Computed values

[r2SCAN] PdO2 [Fd-3m]: crystal density = 5.87 g/cm3, energy relative to the most stable decomposition products = 28 meV atom⁻¹, cohesion energy = 3.68 eV/atom [experimental value: PdO2 (rutile, P42/mnm): density 7.44 g/cm³ (powder, pycnometric)]